Computed values

Calculations on a neutral Liᵢ center in cubic ZrO₂ (Fm-3m) (24-atom supercell) with PBEsol (remark: doubtful) yield a net spin magnetisation per cell of 0.013 μ_B and a highest spin magnetic moment among all atomic sites of 0.001 μ_B.